{"formula": "aqueous half-reaction [Ce(OH)(H2O)7]³⁺ + H⁺ + e⁻ ⇌ [Ce(H2O)8]³⁺", "xc": "r²SCAN-D4/SMD//B3LYP-D4 with 12 explicit outer waters", "remark": "the method's mean absolute error on like measurements is 0.30 V; Ce's f orbital was held fixed, which can move it by several kJ/mol", "standard reduction potential vs. SHE [V]": 1.09}
{"formula": "the aqueous half-reaction [CeF5(H2O)2]⁻ + e⁻ ⇌ [CeF5]²⁻ + 2 H2O", "xc": "ωB97M-V/C-PCM//B3LYP-D4 with no outer waters and a literature proton hydration energy", "remark": "the same calculation in ωB97M-V/SMD missed its lab check", "standard reduction potential vs. SHE [V]": 0.04}
{"formula": "aqueous half-reaction [RuO2F3(H2O)]⁻ + 2 H⁺ + 2 e⁻ ⇌ [RuF3(OH)2(H2O)]⁻", "xc": "ωB97M-V/SMD//B3LYP-D4 with 12 explicit outer waters", "remark": "the method's mean absolute error on like measurements is 0.19 V", "standard reduction potential vs. SHE [V]": 1.61}
{"formula": "the aqueous half-reaction [RuO2F(OH)(H2O)] + H2O + 2 H⁺ + 2 e⁻ ⇌ [RuF(OH)3(H2O)2]", "xc": "ωB97M-V/SMD//B3LYP-D4 with no outer waters", "remark": "this method missed its lab check; the method's mean absolute error on like measurements is 0.49 V", "standard reduction potential vs. SHE [V]": 1.37}